DFT results

PBEsol predicts that La2Hg2Cd12Zn3 [C2/m] has a mean linear thermal expansion at 300 K in the full quasi-harmonic approximation by PBEsol of 27.1 10⁻⁶/K and a share of the other modes' expansion at 300 K that stiffening modes cancel, by PBEsol of 0.0 %.

PBEsol, fully quasi-harmonic predicts that PaBO4 [I41/amd] has a mean linear thermal expansion at 300 K in the full quasi-harmonic approximation by PBEsol of 4.9 10⁻⁶/K.

PBEsol, fully quasi-harmonic gives beta-thorium disilicide a mean linear thermal expansion at 300 K in the full quasi-harmonic approximation by PBEsol of 11.3 10⁻⁶/K.

PBEsol, fully quasi-harmonic gives Ni3HgN [Pm-3m] a mean linear thermal expansion at 300 K in the full quasi-harmonic approximation by PBEsol of 11.7 10⁻⁶/K.

PBEsol gives Zr5CdPb3 [P63/mcm] a mean linear thermal expansion at 300 K in the full quasi-harmonic approximation by PBEsol of 10.9 10⁻⁶/K and a share of the other modes' expansion at 300 K that stiffening modes cancel, by PBEsol of 0.0 %.

PBEsol gives Yb2NiAg2Zn4 [Cm] a mean linear thermal expansion at 300 K in the full quasi-harmonic approximation by PBEsol of 20.6 10⁻⁶/K and a share of the other modes' expansion at 300 K that stiffening modes cancel, by PBEsol of 0.0 %.

PBEsol, fully quasi-harmonic predicts that ScCuAl [P-62m] has a mean linear thermal expansion at 300 K in the full quasi-harmonic approximation by PBEsol of 12.0 10⁻⁶/K.

PBEsol predicts that ScZr5Sn2 [I4/mmm] has a mean linear thermal expansion at 300 K in the full quasi-harmonic approximation by PBEsol of 9.6 10⁻⁶/K and a share of the other modes' expansion at 300 K that stiffening modes cancel, by PBEsol of 0.0 %.